compound	system	method	remark	quadrupole coupling C_Q of ¹⁷O [MHz]
reduced-density amorphous InGaZnO$_4$ (ρ = 4.75 g cm⁻³)	O atom (bonded to 2 In and 1 Ga; 3.47 Å from the defect) at an O vacancy (charge +2; the missing O was bonded to 2 In and 1 Ga; nearest metals Ga at 1.7 Å, In at 2.5 Å, In at 2.7 Å, Zn at 3.1 Å and In at 3.4 Å)	LAK on r2SCAN geometries	such values missed their lab check; a learned potential made the glass	3.79